chalcopyrite zinc germanium arsenide (space group I-42d) by GW (G0W0@HSE06) → computed electronic band gap 1.35 eV; vs observed: band gap = 1.16 eV (chalcopyrite)
L10 NbIr, -0.5% uniaxial strain along [100] by OFR2 → computed electronic band gap 0.00 eV; vs observed: unstrained NbIr (phase not stated): band gap = 0 eV (a metal, no gap)
BaSr2NiO4 (space group C2/c), at 2.5 GPa by r2SCAN meta-GGA → computed electronic band gap 1.10 eV
monoclinic TaTi2Mo3Al2 (space group C2) by GGA-PBEsol → computed electronic band gap 0.00 eV
Al2B3P5 (space group Imm2) by HSE06 hybrid DFT → computed electronic band gap 0.91 eV
trigonal In4P3As (space group P3m1), +0.8% uniaxial strain along [0001] by HSE06 hybrid DFT → computed electronic band gap 0.98 eV
tetragonal Pt2NiGa (space group P4/mmm), +2.25% shear strain between [001] and [100] by HSE06 hybrid DFT → computed electronic band gap 0.00 eV
tetragonal YHf2N3 (space group I4/mmm) by optB88-vdW → computed electronic band gap 0.00 eV
NaLiIn2Te4 (space group I-4) by HSE06 hybrid DFT → computed electronic band gap 2.17 eV
tetragonal RuSi2 (space group I4/mcm) by HSE06 hybrid DFT → computed electronic band gap 0.00 eV
Be2Cd3STe4 (space group R3m) by GW (G0W0@r²SCAN) → computed electronic band gap 1.48 eV
CsNaLi2Te2 (space group P4mm) by HSEsol → computed electronic band gap 2.52 eV